| formula | space group | method | softest optical mode frequency at q = 0 (negative if unstable) [cm^-1] |
|---|---|---|---|
| mercury(II) cyanamide | R-3m | PBEsol0 | 138.0 |